First-principles data

Task: estimate the rev-vdW-DF2 result for Cl atom transfer from adsorbed SiCl2CH2CHCH2 to the Si-terminated NiSi2(111) surface, leaving SiClCH2CHCH2*.
Answer: Si-Cl distance in the transition state (breaking bond) 2.43 Å, magnitude of the transition state's imaginary frequency (rigid slab) 54 cm-1, net Bader charge on the adsorbate in the transition state -1.48 e and zero-point correction to the forward barrier -0.03 eV

Task: estimate the rev-vdW-DF2 result for surface decomposition of SiClF* to SiF* + Cl* on the Si termination of TiSi2(111) in the C54 phase (remark: the saddle has no imaginary mode on a rigid slab; the surface itself rearranges).
Answer: Si-Cl distance in the transition state (breaking bond) 2.48 Å, net Bader charge on the adsorbate in the transition state -0.66 e and zero-point correction to the forward barrier -0.02 eV

Q: What does rev-vdW-DF2 give for the reaction SiCl2OCH(CH2N(CH3)2)(CH3)* → SiClOCH(CH2N(CH3)2)(CH3)* + Cl* on Ni/Si-terminated NiSi(010) (axes b < a < c) (remark: the surface itself rearranges)?
A: The Si-Cl distance in the transition state (breaking bond) is 2.50 Å, the magnitude of the transition state's imaginary frequency (rigid slab) is 147 cm-1, the net Bader charge on the adsorbate in the transition state is -0.71 e and the zero-point correction to the forward barrier is -0.02 eV.